DFT results

With r2SCAN ΔSCF on r2SCAN+rVV10 geometries, we obtain for an N atom (in C8H25HfN4; bonded to 2 C and Hf; one of 2 alike) of reacted Hf(NMe2)4 (turned into C8H25HfN4 (with H from the slab, on Hf and O)) on hydroxylated monoclinic HfO2 (001) facet with 7.6 μ-OH groups per nm² (surface coverage 0.95 nm⁻²) (remark: not checked against measurements; other products may be lower) a core-level N 1s binding-energy shift (relative to N bonded to 2 C and Hf in gaseous Hf(NMe2)4) of -0.16 eV, an initial-state part of the N 1s shift (relative to N bonded to 2 C and Hf in gaseous Hf(NMe2)4) of 0.76 eV and a final-state (screening) part of the N 1s shift (relative to N bonded to 2 C and Hf in gaseous Hf(NMe2)4) of -0.92 eV. With PBEsol ΔSCF on r2SCAN geometries, we obtain for a P–P defect pair (P(Si)–P(Si)) in β-trisilicon tetranitride (charge 0, atom: N with 1 P at 1.54 Å and 1 Si at 1.67 Å, 1.5 Å from the defect) (remark: such values missed their lab check) a core-level N 1s binding-energy shift (relative to the same site in the perfect crystal) of -1.14 eV and a core-level N 1s binding-energy shift (relative to the mean over N's sites in the perfect crystal) of -1.43 eV. Calculations on an N atom (in C6H17HfN2O; bonded to 2 C and Hf; one of 2 alike) of the adsorbed product of the step O-Hf(NEtMe)3* + H2O → O-Hf(NEtMe)2(OH)* + HNEtMe (earlier: Hf(NEtMe)4 binds at O-H and loses NEtMe as HNEtMe) on α-cristobalite SiO2(101) with 4.9 Q³ silanols/nm² (surface coverage 0.61 nm⁻²) with PBEsol ΔSCF on r2SCAN+rVV10 geometries (remark: not checked against measurements; the product may have lower forms) yield a core-level N 1s binding-energy shift (relative to N bonded to 2 C and Hf in gaseous Hf(NEtMe)4) of -0.05 eV. With PBEsol ΔSCF on r2SCAN+rVV10 geometries, we obtain for an N atom (in C6H18N3Sn; bonded to 2 C and Sn, and to Ru of the surface; one of 2 alike) of reacted Sn(NMe2)4 (split into C6H18N3Sn (on Ru) and C2H6N (on Ru)) on bare Ru(0001) surface (surface coverage 0.99 nm⁻²) (remark: not checked against measurements; other products may be lower) a core-level N 1s binding-energy shift (relative to N bonded to 2 C and Sn in gaseous Sn(NMe2)4, after adding the adsorbate-free surface's work function) of 0.19 eV.